Calculated properties

bare anatase TiO2(101), surface Ti atom (bonded to 5 O, and to Cl of the adsorbate; 0.8 Å below the adsorbate-free surface's top heavy atom; one of 2 alike) beside reacted SiHCl3 (split into Cl2HSi (on O and Ti) and Cl (on Ti)), coverage 0.86 per nm²
functional: HSE06 ΔSCF on r²SCAN+rVV10 geometries
remark: its lab check passed, but had no case like this; its calibration, in a metal, may not carry over; other products may be lower; less sure for a transition metal in a compound
binding energy E$_{b}$ of the titanium 2p3/2 level with respect to the vacuum level of the surface without adsorbates (calibrated to one measured line): 463.48 eV